{"formula": "non-crystalline InGaZnO4", "case": "Ga atom (with a share of the trapped electrons; neighbours O at 1.94, 1.94, 1.96 and 2.03 Å; nearest metal Ga at 2.49 Å; 2.66 Å from the defect) at an O vacancy holding one H (charge -1; as H on metal; the missing O was bonded to 2 Ga and 1 Zn; nearest metals Ga at 1.9 Å, Zn at 2.1 Å, Ga at 2.7 Å, Ga at 3.1 Å and Zn at 3.4 Å)", "xc": "r2SCAN", "remark": "a learned potential made the glass; it may ionize in a larger cell; metals trap two of the electrons, and in HSE06 such forms are almost never as stable as charge +1", "s-electron gain inside the atomic sphere vs. the same atom with no defect": 0.08}